Crystal  Case  Method  Calculated gap between the highest occupied and lowest unoccupied levels of the thin slab before reaction, including surface states [eV]  pre-reaction highest occupied energy level of the slab with respect to vacuum [eV]  Lowest unoccupied level of the slab relative to the vacuum level before reaction [eV]
β-Si₃N₄(0001) surface with 6.0 Si-H and 6.0 NH groups per nm²  etch step (*N)2(*NH)SiH + HCl(g) → (*N)2SiHCl···*NH2 (HCl adding across the Si-N back bond (to *NH)), 1.50 nm² slab model  HSE06-D3(BJ)//r2SCAN+rVV10  4.91  -5.74  -0.83